Computed values

We ran MACE-MPA-0 (machine-learned potential) on Al₃LaPd₂RhY₂ in #38 and found that its modulus of rigidity (Hill average) is 32.68 GPa, its Young's modulus (Voigt–Reuss–Hill average) is 86.02 GPa, its ν_VRH is 0.316, its longitudinal wave velocity of the polycrystalline aggregate is 4.395 km s⁻¹, its polycrystalline shear wave velocity is 2.280 km s⁻¹ and its Debye temperature derived from elastic moduli is 275.6 K. When MnNi6Ga in P4/mmm is calculated with SevenNet-0 (machine-learned potential), the modulus of rigidity (Hill average) is 50.12 GPa, the Young's modulus (Voigt–Reuss–Hill average) is 135.2 GPa, the C11 is 189.3 GPa, the C12 is 122.9 GPa, the C13 is 132.1 GPa and the C33 is 187.9 GPa.